We ran optB88-vdW//rev-vdW-DF2 on a layer of atomically adsorbed oxygen on the (010) face of NiSi terminated by Ni and Si (indexed with b < a < c) (1.16 nm² cell) (remark: not checked against measurements; the surface itself rearranges; at best metastable in rev-vdW-DF2; may be far too high, as forms that rebuild the surface were set aside) and found that its mean formation energy per adsorbate (17.3 per nm², against O2(g)) is -3.28 eV.
We ran rev-vdW-DF2 on an adlayer of Cp on Si-terminated tetragonal MoSi2(112) (1.24 nm² cell) (remark: not checked against measurements; the surface itself rearranges; a forced packing, past saturation) and found that its mean formation energy per adsorbate (5.6 per nm², against CH4(g) and H2(g)) is 5.97 eV.
We ran rev-vdW-DF2 on atomic fluorine adsorbed as a layer on Si-terminated C54-TiSi₂(111) (1.36 nm² cell) (remark: not checked against measurements; the surface itself rearranges; lies above a mixture of thinner and denser layers in rev-vdW-DF2) and found that its mean formation energy per adsorbate (2.2 per nm², against F2(g)) is -3.93 eV.
We ran optB88-vdW//rev-vdW-DF2 on an adlayer of hfac on Ru(0001) (1.59 nm² cell, hfac: hexafluoroacetylacetonate) (remark: not checked against measurements; a forced packing, past saturation) and found that its mean formation energy per adsorbate (3.8 per nm², against H2O(g), CH4(g), HF(g) and H2(g)) is 8.78 eV and its mean formation energy per adsorbate (4.4 per nm², against H2O(g), CH4(g), HF(g) and H2(g)) is 9.29 eV.
We ran r2SCAN+rVV10//rev-vdW-DF2 on I/Pt(111) adlayer system with atomic I (1.29 nm² cell) and found that its mean formation energy per adsorbate (5.4 per nm², against I2(g)) is -1.78 eV, its mean formation energy per adsorbate (6.2 per nm², against I2(g)) is -1.66 eV and its mean formation energy per adsorbate (7.0 per nm², against I2(g)) is -1.59 eV.
When an adlayer of atomic Ta on N-terminated ε-TaN(10-11) (1.12 nm² cell) is calculated with RPBE//rev-vdW-DF2 (remark: not checked against measurements; lies above a mixture of thinner and denser layers in rev-vdW-DF2), the mean formation energy per adsorbate (3.6 per nm², against Ta(s)) is 0.99 eV, the mean formation energy per adsorbate (5.4 per nm², against Ta(s)) is 0.90 eV, the mean formation energy per adsorbate (7.1 per nm², against Ta(s)) is 0.83 eV, the mean formation energy per adsorbate (8.9 per nm², against Ta(s)) is 0.74 eV, the mean formation energy per adsorbate (10.7 per nm², against Ta(s)) is 0.64 eV and the mean formation energy per adsorbate (12.5 per nm², against Ta(s)) is 0.59 eV.
We ran rev-vdW-DF2 on atomic Ni adlayer on Al/Ni-terminated NiAl(110) (0.94 nm² cell) (remark: not checked against measurements; lies above a mixture of thinner and denser layers in rev-vdW-DF2) and found that its mean formation energy per adsorbate (4.3 per nm², against Ni(s)) is 0.66 eV, its mean formation energy per adsorbate (8.5 per nm², against Ni(s)) is 0.44 eV and its mean formation energy per adsorbate (12.8 per nm², against Ni(s)) is 0.32 eV.
We ran RPBE//rev-vdW-DF2 on O adatom overlayer on Co/Si-terminated CoSi₂(110) (1.21 nm² cell) (remark: not checked against measurements; the surface itself rearranges; at best metastable in rev-vdW-DF2; lies above a mixture of thinner and denser layers in rev-vdW-DF2; the program warned about an electronic state; may be far too high, as forms that rebuild the surface were set aside) and found that its mean formation energy per adsorbate (18.1 per nm², against O2(g)) is -2.74 eV.
We ran optB88-vdW//rev-vdW-DF2 on an adlayer of atomic N on Sc/Si-terminated ScSi(010) (axes c < a < b) (1.16 nm² cell) (remark: not checked against measurements; the surface itself rearranges; lies above a mixture of thinner and denser layers in rev-vdW-DF2) and found that its mean formation energy per adsorbate (6.9 per nm², against N2(g)) is -1.26 eV and its mean formation energy per adsorbate (8.6 per nm², against N2(g)) is -1.38 eV.
When Si-terminated Mo₃Si(110) with an adlayer of Mo atoms (1.35 nm² cell) is calculated with RPBE//rev-vdW-DF2 (remark: not checked against measurements; at best metastable in rev-vdW-DF2), the mean formation energy per adsorbate (18.5 per nm², against Mo(s)) is 0.43 eV.
When an adsorbed SiF layer on the Si-terminated (210) surface of TiSi (lattice constants b < c < a) (0.97 nm² cell) is calculated with optB88-vdW//rev-vdW-DF2 (remark: not checked against measurements; lies above a mixture of thinner and denser layers in rev-vdW-DF2), the mean formation energy per adsorbate (4.1 per nm², against HF(g), SiH4(g) and H2(g)) is -1.43 eV.
When a layer of adsorbed CH on silicon-terminated Mo₅Si₃ (110) (1.01 nm² cell) is calculated with RPBE//rev-vdW-DF2 (remark: not checked against measurements), the mean formation energy per adsorbate (1.0 per nm², against CH4(g) and H2(g)) is 1.32 eV, the mean formation energy per adsorbate (4.0 per nm², against CH4(g) and H2(g)) is 1.32 eV, the mean formation energy per adsorbate (6.0 per nm², against CH4(g) and H2(g)) is 1.36 eV and the mean formation energy per adsorbate (8.0 per nm², against CH4(g) and H2(g)) is 1.54 eV.
When an adlayer of NH2 on Rh(111) (1.01 nm² cell) is calculated with rev-vdW-DF2 (remark: at best metastable in rev-vdW-DF2), the mean formation energy per adsorbate (12.9 per nm², against NH3(g) and H2(g)) is 0.18 eV.
When CH₃O-covered Mo(110) (1.12 nm² cell) is calculated with rev-vdW-DF2, the mean formation energy per adsorbate (11.6 per nm², against CH4(g), H2O(g) and H2(g)) is 0.31 eV and the mean formation energy per adsorbate (12.5 per nm², against CH4(g), H2O(g) and H2(g)) is 0.49 eV.
When an adlayer of atomic C on Si-terminated MnP-type RhSi(011) (axes b < a < c) (1.58 nm² cell) is calculated with optB88-vdW//rev-vdW-DF2 (remark: not checked against measurements; the surface itself rearranges; lies above a mixture of thinner and denser layers in rev-vdW-DF2), the mean formation energy per adsorbate (5.1 per nm², against CH4(g) and H2(g)) is 2.96 eV and the mean formation energy per adsorbate (7.6 per nm², against CH4(g) and H2(g)) is 2.95 eV.
When an adlayer of acac on Si-terminated PtSi(011) (axes b < a < c) (1.58 nm² cell, acac: acetylacetonate) is calculated with optB88-vdW//rev-vdW-DF2 (remark: not checked against measurements; the surface itself rearranges; a forced packing, past saturation), the mean formation energy per adsorbate (5.1 per nm², against CH4(g), H2O(g) and H2(g)) is 4.18 eV.